## amorphous carbon-doped silicon oxide (SiCOH) with a methyl/Si molar ratio of unity (represented by Si22C22O33H66), one N2 molecule, diffusion bottleneck in a single cell, its center 1.54 Å from the closest atom of the guest-free glass, closest contact d(N–H) = 2.46 Å
transition-state theory on r2SCAN+rVV10 results
remark: not checked against measurements; the glass is a bond-switching model; the gas only turns or shifts at the saddle; the top is approximate, as no saddle converged; uncertain by an order of magnitude or more; a real film may be far more permeable
log₁₀[P/(mol m⁻¹ s⁻¹ Pa⁻¹)] (that cell, dilute gas, 25 °C): -22.3
log₁₀[P/(mol m⁻¹ s⁻¹ Pa⁻¹)] (that cell, dilute gas, 200 °C): -19.3
log₁₀[P/(mol m⁻¹ s⁻¹ Pa⁻¹)] (that cell, dilute gas, 400 °C): -17.8

## amorphous SiOCN with 11% H (modelled as Si40O40N18C10H14), one CO2 molecule
transition-state theory on PBE0-D3(BJ) on r2SCAN+rVV10 geometries results
remark: not checked against measurements; the glass is a bond-switching model; for the intact gas, which may also react with the glass; uncertain by an order of magnitude or more; a real film may be far more permeable
log10 permeability in mol/(m s Pa) at 200 °C (dilute-gas limit, median of 5 cells): -23.5
log10 permeability in mol/(m s Pa) at 400 °C (dilute-gas limit, median of 5 cells): -21.1

## B- and P-doped silica glass with B:P:Si = 3:2:14 (simulated as Si28B6P4O75), one H2O molecule
transition-state theory on rev-vdW-DF2 on r2SCAN+rVV10 geometries results
remark: not checked against measurements; the glass is a bond-switching model; uncertain by an order of magnitude or more; a real film may be far more permeable; in some cells a lower path may be missing
log10 permeability in mol/(m s Pa) at 200 °C (dilute-gas limit, median of 5 cells): -17.6
log10 permeability in mol/(m s Pa) at 400 °C (dilute-gas limit, median of 5 cells): -17.0
log10 permeability in mol/(m s Pa) at 900 °C (dilute-gas limit, median of 5 cells): -16.2

## porous OSG (SiCOH) with CH3/Si = 2/3 (Si27C18O45H54 cell), one H2O molecule, diffusion bottleneck in a single cell, its center 1.65 Å from the closest atom of the guest-free glass, closest contact d(H···H) = 2.36 Å
transition-state theory on r2SCAN+rVV10 results
remark: this method missed its lab check on average over such films; the glass is a bond-switching model; a lower path may be missing; uncertain by an order of magnitude or more; a real film may be far more permeable
log₁₀[P/(mol m⁻¹ s⁻¹ Pa⁻¹)] (that cell, dilute gas, 200 °C): -12.3
log₁₀[P/(mol m⁻¹ s⁻¹ Pa⁻¹)] (that cell, dilute gas, 400 °C): -12.7

## OH-containing amorphous SiO2 (OH/Si molar ratio 1/6, cell composition Si36O75H6), one Xe atom
transition-state theory on rev-vdW-DF2 on r2SCAN+rVV10 geometries results
remark: not checked against measurements; the glass is a bond-switching model; uncertain by an order of magnitude or more; a real film may be far more permeable
log10 permeability in mol/(m s Pa) at 25 °C (dilute-gas limit, median of 5 cells): -45.5
log10 permeability in mol/(m s Pa) at 200 °C (dilute-gas limit, median of 5 cells): -33.8
log10 permeability in mol/(m s Pa) at 400 °C (dilute-gas limit, median of 5 cells): -27.9

## compacted SiO2 glass, one Xe atom, bottleneck of one cell, ring = 9 Si + 9 O, d(bottleneck center–nearest atom) = 1.83 Å in the unperturbed host, guest–host d_min = 2.68 Å for Xe···O
transition-state theory on r2SCAN+rVV10 results
remark: not checked against measurements; the glass is a bond-switching model; uncertain by an order of magnitude or more; a real film may be far more permeable
log₁₀[P/(mol m⁻¹ s⁻¹ Pa⁻¹)] (that cell, dilute gas, 25 °C): -107.8
log₁₀[P/(mol m⁻¹ s⁻¹ Pa⁻¹)] (that cell, dilute gas, 200 °C): -73.3
log₁₀[P/(mol m⁻¹ s⁻¹ Pa⁻¹)] (that cell, dilute gas, 400 °C): -55.8
log₁₀[P/(mol m⁻¹ s⁻¹ Pa⁻¹)] (that cell, dilute gas, 900 °C): -38.1

## amorphous H12Si108 (a-Si:H, 10 at.% H), one H2O molecule
transition-state theory on rev-vdW-DF2 on r2SCAN+rVV10 geometries results
remark: not checked against measurements; a learned potential made the glass; may hold only below about 10^4 Pa; for the intact gas, which may also react with the glass; uncertain by an order of magnitude or more; a real film may be far more permeable; in some cells the gas is partly an ion, which semilocal DFT favours, or a lower path may be missing, or what the saddle joins is unconfirmed, or one of the path's saddles is unconfirmed, so the barrier may be too low
log10 permeability in mol/(m s Pa) at 25 °C (dilute-gas limit, median of 5 cells): -58.3

## fluorinated silicate glass (SiOF) containing 7 at.% F (Si36F8O68 cell), one H2O molecule
transition-state theory on PBE0-D3(BJ) on r2SCAN+rVV10 geometries results
remark: not checked against measurements; the glass is a bond-switching model; uncertain by an order of magnitude or more; a real film may be far more permeable; in some cells one of the path's saddles is unconfirmed, so the barrier may be too low
log10 permeability in mol/(m s Pa) at 200 °C (dilute-gas limit, median of 5 cells): -16.5
log10 permeability in mol/(m s Pa) at 400 °C (dilute-gas limit, median of 5 cells): -16.0
log10 permeability in mol/(m s Pa) at 900 °C (dilute-gas limit, median of 5 cells): -15.3